We ran HSEsol on MgAl2C2 (space group P42/nmc) and found that its formation energy is -0.1 eV per atom.
When PrGeBO₅ (space group P3₁) is calculated with DFT (r2SCAN), the formation energy is -2.7 eV per atom.
We ran DFT (r2SCAN) on NaW4Si8N16 (space group P-6m2) and found that its formation energy is -1.0 eV per atom.
We ran DFT (r2SCAN) on K₃Sc₇Zr₃S₁₅ (space group Cm) and found that its formation energy is -2.0 eV per atom.